GeSiC (P1), Pb substituting for Ge (site 3 of 4), 1 in 8 by DFT (r2SCAN) => lattice constant a 3.414 Å, lattice constant b 6.119 Å, lattice constant c 9.133 Å, mean distance from the doped site to its 4 nearest neighbours 2.400 Å, change in volume per atom 3.892 %
Ru2Si (Pnma) by optB88-vdW => density of states within about 0.4 eV of the Fermi level 0.801 states/eV per atom